Calculated properties

rev-vdW-DF2//r2SCAN+rVV10 gives the reaction HfCp(NMe2)3 → C11H22HfN3* + H* (by C-H scission; HfCp(NMe2)3 = (cyclopentadienyl)tris(dimethylamido)hafnium) on Ru(0001) at full monolayer H* coverage on fcc sites (simulation cell cross-section 1.01 nm²) (remark: not checked against measurements) a reaction energy (from the separated reactants to the adsorbed products, with the surface annealed) of 0.01 eV.